* one Sb dopant at a first-layer Pd lattice site of the Pd(111) slab: rev-vdW-DF2 Sb height above the topmost atoms of the clean surface 0.02 Å, off-center displacement of Sb 0.02 Å, shortest Sb–Pd distance 2.77 Å, net Bader charge of Sb 0.63 e, maximum host-atom displacement 0.04 Å
* zero-bias MIM junction of FE Hf0.5Zr0.5O2(001) (Pca2_1) with W(110) on both sides, 8 cation planes thick, ordered alloy, bcc W strained to fit the film, abrupt single-domain model, polarization counted from cubic fluorite, with 1/2 O removed for each outermost cation at its top interface, polarized toward the top interface: HSE06 band edges on the r2SCAN+rVV10 line-up (remark: this method missed its lab check) EC − EF at the interface that the polarisation points away from 1.95 eV, conduction-band offset from the electrode Fermi level (P toward the interface) 1.49 eV, EF − EV at the interface that the polarisation points away from 3.82 eV, φBp at the interface where P points from the film into the electrode 4.29 eV
* Si(100)-(2×1) with two H per dimer, one on each dimer atom, reaction Si-H* + PH3 → Si-PH2* + H2, 1.18 nm² cell, gas at 10 Pa: transition-state theory on r2SCAN+rVV10 (remark: this method missed its lab check on sticking probabilities; with estimated vibrations) log₁₀ of the Arrhenius prefactor for the surface reaction starting from the adsorbed state, in s⁻¹, at 250 °C 11.4, log k (base 10, k in s⁻¹) for the surface reaction from the adsorbed state at 250 °C -8.3
* amorphous Ga2O3, Ga atom (bonded to 4 O; 3.57 Å from the defect) at an O vacancy (charge 0; the missing O was bonded to 3 Ga; nearest metals Ga at 1.1 Å, Ga at 1.7 Å, Ga at 2.6 Å, Ga at 3.1 Å and Ga at 3.5 Å): r²SCAN (remark: not checked against measurements; a learned potential made the glass; with the core hole its sign may differ) initial-state ΔBE(Ga 1s) vs. the Ga mean in the defect-free film 0.43 eV, initial-state ΔBE(Ga 1s) vs. the same atom without the defect 0.12 eV